Computed values

SrSn2As2 [R-3m], (11-20) surface, 6.3 Å film by HISS+SOC -> computed minimum vertical band gap 1.339 eV
TiSn3S6Se2 [R-3m], neutral lithium interstitial defect, 24-atom cell by AK13 -> computed maximum bandgap in the neighbourhood of the Fermi energy 1.018 eV, computed highest occupied to lowest unoccupied eigenvalue gap 0.000 eV
NbOCl2Br [C2], substitutional sulfur impurity at the bromine site, 1 in 6 by DFT-PBEsol -> total magnetic moment per cell 1 Bohr magnetons, maximum local spin moment 0.896 Bohr magnetons
Mg6Ga2N [Fm-3m] by DFT (LDA) (remark: doubtful: it includes the strain energy of another functional's geometry) -> formation energy per atom -0.3 eV/atom
CaPdAuAg [I-4m2], (100) surface, 4.2 Å film by optB88-vdW (remark: doubtful: it includes the strain energy of another functional's geometry) -> surface energy γ 1.1 J m-2
Ca3Mg3In2Ga [P-62m], (10-10)-oriented surface, 6.9 Å film by PET-OMat-S (machine-learned potential) -> surface energy γ 0.7 J m-2
Sb4As2SeS2 [C2/m] by DFT (LDA) -> DOS near E_F (about ±0.4 eV) 0.209 states/eV per atom
Ta2S3, (110)-cut slab, about 11 Å thick, with Mo for the outermost Ta by DFT-PBEsol -> computed band gap E_g 0.0 eV